Calculated properties

Within r²SCAN, SrPd4BiAs2 (P4/mmm) is found to have a field gradient Vzz (Sr) of -2.34 ×10²¹ V/m², a field gradient's asymmetry (Sr) of 0.00, a quadrupole coupling size (Sr) of 17.2 MHz, a highest NQR line (Sr) of 2.87 MHz, a field gradient Vzz (Bi) of 17.5 ×10²¹ V/m² and a field gradient's asymmetry (Bi) of 0.00.
Within HSE06, Fr2NpF6 (P-3m1) is found to have a calculated band gap of 4.2 eV.